Simulation summary

At the r²SCAN level, HfFe6Ge6 [#191] shows a formation energy of -0.17 eV/atom.
According to r2SCAN+rVV10, Cd3GaSb3 [#19] has a formation energy of -0.05 eV/atom.